First-principles data

ωB97M-V//r2SCAN+rVV10 gives the reaction Zr* + 4 F* + NMe3(g) → Zr vacancy + ZrF4(NMe3)(g) at a top Zr atom (originally bonded to 6 F; already out on the surface, 6.4 Å from its lattice site) on fluorinated monoclinic ZrO2(-111), with 18.0 F per nm² (in a rebuilt form of the surface, 1.33 nm² cell) (remark: not checked against measurements; the surface has many rebuilt forms, and lower ones may exist; the surface is metastable, as it has a lower form) an overall reaction energy per atom removed of 1.31 eV.